Computed values

When SnAlCaN3 (R3m, rhombohedral) is calculated with HSE, the net spin moment is 0.00 μB per atom.

We ran r²SCAN on the (130) Bi4Sr9Ba3Br12 surface (Pmmm, orthorhombic) and found that its E_surf is 0.38 J/m^2.

We ran r²SCAN on Ga3FeZn8O9N3 (P1, triclinic) and found that its energy above the convex hull of competing phases is 46 meV per atom and its Fermi-level density of states is 0.07 per eV per atom.

We ran r²SCAN on Heusler ZnCo2Ge and found that its net spin moment is 0.00 μB per atom.